DFT results

Fe2CoPd (P4/mmm, No. 123) by PBEsol (remark: doubtful) -> DOS within ~0.2 eV of EF 0.971 states/eV per atom, spin polarization near EF -64.59 %
Lu2FeAl3 (R-3m, No. 166) by r2SCAN+rVV10 -> DOS within ~0.2 eV of EF 0.675 states/eV per atom, spin polarization near EF -18.51 %, max. atomic spin moment ms 2.668 μ_B
ordered Hf0.5Zr0.5TaSi2 (Pmm2, No. 25) by PBE -> DOS within ~0.2 eV of EF 0.401 states/eV per atom
HfTiCSi (Pmn21), -1.2% biaxial strain in the (001) plane by PBEsol -> DOS within ~0.2 eV of EF 0.329 states/eV per atom, strain energy per atom 5.038 meV/atom, average in-plane stress (tensile positive) -5.061 GPa
manganese arsenide (MnAs) (P63/mmc, No. 194) by r²SCAN -> DOS within ~0.2 eV of EF 0.468 states/eV per atom, ⟨vF⟩ 4.591 10⁵ m/s, spin polarization near EF -7.32 %, max. atomic spin moment ms 3.129 μ_B; vs experiment: ordered moment 3.4 μB (NiAs type, for Mn)
In2BSb3 (P-3m1, No. 164), biaxially strained by +2% in the (11-20) plane by PBE -> DOS within ~0.2 eV of EF 0.448 states/eV per atom
AgPt3B (P6/mmm, No. 191) by PBEsol -> DOS within ~0.2 eV of EF 0.335 states/eV per atom
VSnSe4 (P2/m), +2.4% uniaxial strain along [001] by LDA -> DOS within ~0.2 eV of EF 0.584 states/eV per atom, spin polarization near EF 11.01 %, max. atomic spin moment ms 0.508 μ_B
ZrTaC2 (R-3m, No. 166), +2% uniaxial deformation along [0001] by PBE -> DOS within ~0.2 eV of EF 0.282 states/eV per atom, ⟨vF⟩ 7.394 10⁵ m/s
titanium mononitride (TiN) by LDA -> DOS within ~0.2 eV of EF 0.390 states/eV per atom, ⟨vF⟩ 7.492 10⁵ m/s
C3Si5 (Cm, No. 8) by PBE -> DOS within ~0.2 eV of EF 0.213 states/eV per atom
Mn2OSe (R-3m, No. 166) by r²SCAN -> DOS within ~0.2 eV of EF 0.445 states/eV per atom, ⟨vF⟩ 3.793 10⁵ m/s, spin polarization near EF -0.51 %, max. atomic spin moment ms 4.295 μ_B